monoclinic-phase ZrO2(-111) after hydroxylation, with 2.3 nm⁻² terminal OH, 2.3 nm⁻² bridging OH and 2.3 nm⁻² H2O, etch step *Zr + *OH + HI(g) → *Zr-I + H2O(g) (HI turning OH into H2O), periodic slab with a lateral area of 1.33 nm² | r²SCAN+rVV10 | final-state length of the newly formed Zr–I bond: 3.07 Å